First-principles data

r²SCAN predicts that Zn2AuSc (space group #216) has a bulk modulus B of 108 GPa.

r²SCAN gives Ni4TiZr2As4 (space group #6) a Zr 4d PDOS at E_F (states/eV/Zr atom) of 0.31, a Ti 3d PDOS at E_F (states/eV/Ti atom) of 0.66, a Ni 3d PDOS at E_F (states/eV/Ni atom) of 0.23, an As 4s PDOS at E_F (states/eV/As atom) of 0.007 and an As 4p PDOS at E_F (states/eV/As atom) of 0.078.

r²SCAN+U gives Cr3Mn3O8 (space group #12) a hole effective mass m_h* at 21° from the (001) normal of 1.0 m_0, a hole effective mass along the b axis of 2.7 m_0 and a hole effective mass along [10−1] of 33 m_0.

r²SCAN+rVV10 predicts that LiKSbCl6 (space group #163) has an ab-plane hole mass of 20 m_0.

r²SCAN predicts that SrZrP2O8 (space group #2) has an absolute value of eQV_zz/h at the zirconium nucleus of 25.5 MHz and a position of the highest-frequency peak in the zirconium NQR spectrum of 7.43 MHz.

r²SCAN gives Zn3P2O8 (space group #2) a r2SCAN gap without SOC of 3.92 eV.

r²SCAN gives Al3AcEuO7 (space group #4) a Eu 5d orbital occupancy per atom of 0.8, a mean energy of the filled europium 5d states measured from the valence band edge of -6.36 eV, a Eu 4f orbital occupancy per atom of 7.0, a mean energy of the filled europium 4f states measured from the valence band edge of -0.08 eV, an Al 3p orbital occupancy per atom of 0.7 and a mean energy of the filled aluminum 3p states measured from the valence band edge of -7.49 eV.

r²SCAN gives Sc2InSe4 (space group Cmcm) a daylight transmittance of a 10 nm film of 45 %, a bandwidth of hyperbolic dispersion of 0.22 eV and an interband ε_2 averaged over 800–2500 nm of 3.1.

r²SCAN predicts that the 121Sb Mössbauer spectrum of HfTi3Sb2As2 (space group P3m1) has a mean isomer shift δ with respect to InSb of 1.23 mm/s.

r²SCAN+U+rVV10 predicts that CdMn2SnCl8 (space group P2/m) has a mean Bader effective charge Q_B of Cd of 1.24 e, a mean Bader effective charge Q_B of Mn of 1.47 e, a mean Bader effective charge Q_B of Sn of 1.37 e and a mean Bader effective charge Q_B of Cl of -0.69 e.

r²SCAN predicts that ScBiO3 (space group #12) has a Bi-site V_zz of -53.3 ×10²¹ V/m², an EFG asymmetry parameter η at the Bi site of 0.02, an absolute value of eQV_zz/h at the bismuth nucleus of 544 MHz, a position of the highest-frequency peak in the bismuth NQR spectrum of 90.6 MHz, a Sc-site V_zz of -2.39 ×10²¹ V/m² and an EFG asymmetry parameter η at the Sc site of 0.64.

r²SCAN predicts that Y2HfIr4Si3 (space group P-4m2) (remark: metallic, and in good metals electrons carry most of the heat) has a Pugh's ratio B/G of 2.73, a speed of longitudinal sound waves of 4.87 km s⁻¹, a shear sound velocity of 2.42 km s⁻¹, an average acoustic velocity of 2.71 km s⁻¹, a θ_Debye of 310 K and a theoretical minimum κ_L of 0.80 W m⁻¹ K⁻¹.

r²SCAN gives Al2Mg3 (space group #65) an Al-site V_zz of 1.40 ×10²¹ V/m², an EFG asymmetry parameter η at the Al site of 0.54, an absolute value of eQV_zz/h at the aluminum nucleus of 4.97 MHz and a position of the highest-frequency peak in the aluminum NQR spectrum of 1.42 MHz.

r²SCAN gives NpRb3Ge2O8 (space group #12) a magnetic moment of 0.14 Bohr magnetons per atom.

r²SCAN predicts that MnAg2Au6 (space group C2/m) has a single-crystal elastic constant C46 of 1.0 GPa.

r²SCAN+rVV10 gives C24H42As2Cl2Pd (space group #2) a computed min. direct gap of 2.60 eV.

r²SCAN gives IrCoNb2Ge2 (space group #6) a minimum Co–Ge interatomic distance of 2.43 Å, a minimum Nb–Co interatomic distance of 2.43 Å, a minimum Ir–Ge interatomic distance of 2.55 Å and a minimum Nb–Ir interatomic distance of 2.55 Å.

r²SCAN+rVV10 gives HgGeAsBr (space group #156) a minimum Ge–As interatomic distance of 2.46 Å, a minimum Hg–Ge interatomic distance of 2.51 Å and a minimum Hg–Br interatomic distance of 2.82 Å.

r²SCAN predicts that Au3AgLa2Si4 (space group #115) has a bare intraband plasma frequency ħω_p of 4.17 eV, a lowest principal unscreened plasma frequency of 3.03 eV, a lowest plasmon excitation energy of 13.41 eV, a total solar absorptance of an opaque surface of 44 %, a daylight transmittance of a 10 nm film of 23 % and a bandwidth of hyperbolic dispersion of 0.00 eV.

r²SCAN gives In6Mg2Sr (space group #71) a bare intraband plasma frequency ħω_p of 4.11 eV, a lowest principal unscreened plasma frequency of 3.12 eV, a lowest plasmon excitation energy of 11.14 eV, a plasmonic quality factor −ε_1/ε_2 at 633 nm of 0.16, a total solar absorptance of an opaque surface of 37 % and a daylight transmittance of a 10 nm film of 14 %.

r²SCAN predicts that VCrIrSi (space group F-43m) has an interband part of Im ε(ω) at a photon energy of 0.5 eV of 4.0, an interband part of Im ε(ω) at a photon energy of 0.75 eV of 4.8, an interband part of Im ε(ω) at a photon energy of 1 eV of 10, an interband part of Im ε(ω) at a photon energy of 1.25 eV of 32, an interband part of Im ε(ω) at a photon energy of 1.5 eV of 38 and an interband part of Im ε(ω) at a photon energy of 2 eV of 48.

r²SCAN predicts that BaMg2Au4Al (space group R-3m) has a 400–700 nm absorption cross section per volume of a sphere in water in the small-particle limit of 15 μm²/μm³ and a 700–1350 nm absorption cross section per volume of a sphere in water in the small-particle limit of 4.5 μm²/μm³.

r²SCAN+U shifted to the HSE06 gap gives KCoScF6 (space group P312) an E_onset (direct absorption, α = 1/μm) of 6.28 eV, a computed blueshift of the absorption onset from the bandgap of 1.06 eV, an E_onset (direct absorption, α = 10/μm) of 7.99 eV, a direct optical absorption coefficient α at λ = 589 nm of 0.00 per μm and a theoretical maximum power conversion efficiency of a 0.5 μm thick solar cell from direct absorption of 0.0 %.

r²SCAN gives SrPb2OsO6 (space group P21/c) a resistivity × MFP, worst axis of 93.1 ×10⁻¹⁶ Ω m² and a spin polarization of the current of 100 %.

r²SCAN gives AlAuAgPd (space group #99) a plasma energy of 7.21 eV, a r.m.s. Fermi speed of 10.6 ×10⁵ m/s, a λ × ρ_0 of 10.4 ×10⁻¹⁶ Ω m², a minimum plasma frequency of 7.08 eV, a maximum plasma energy ħω_p of 7.47 eV and a resistivity scaling figure of merit ρλ for the best axis of 10.2 ×10⁻¹⁶ Ω m².

r²SCAN shifted to the HSE06 gap gives Sr2DyRuO6 (space group P21/c) (remark: 4f levels left out) a computed blueshift of the absorption onset from the bandgap of 0.52 eV, an E_onset (direct absorption, α = 10/μm) of 3.07 eV, a direct optical absorption coefficient α at λ = 589 nm of 0.00 per μm and a theoretical maximum power conversion efficiency of a 0.5 μm thick solar cell from direct absorption of 5.7 %.

r²SCAN+rVV10 predicts that Ag5SiTe6 (space group #12) has a 400–700 nm absorption cross section per volume of a sphere in water in the small-particle limit of 19 μm²/μm³ and a 700–1350 nm absorption cross section per volume of a sphere in water in the small-particle limit of 7.9 μm²/μm³.

r²SCAN gives Ga2Pt8As (space group #123) a density of electronic states at ε_F of 0.48 per eV per atom.

r²SCAN gives Rh9Zr3Y3Si2 (space group #189) (remark: metallic, and in good metals electrons carry most of the heat) a Pugh's ratio B/G of 2.35, a speed of longitudinal sound waves of 5.47 km s⁻¹, a shear sound velocity of 2.85 km s⁻¹, an average acoustic velocity of 3.19 km s⁻¹, a θ_Debye of 367 K and a theoretical minimum κ_L of 0.93 W m⁻¹ K⁻¹.

r²SCAN predicts that L12 Pd3Fe has a 400–700 nm absorption cross section per volume of a sphere in water in the small-particle limit of 12 μm²/μm³ and a 700–1350 nm absorption cross section per volume of a sphere in water in the small-particle limit of 3.6 μm²/μm³.

HSE gives BaGeP2 (space group #122) a computed min. direct gap of 1.32 eV and a computed energy gap including spin-orbit interaction of 1.12 eV.

r²SCAN predicts that Al8Zn2V (space group #12) has a mean Bader effective charge Q_B of V of 0.31 e, a mean Bader effective charge Q_B of Zn of -0.59 e and a mean Bader effective charge Q_B of Al of 0.11 e.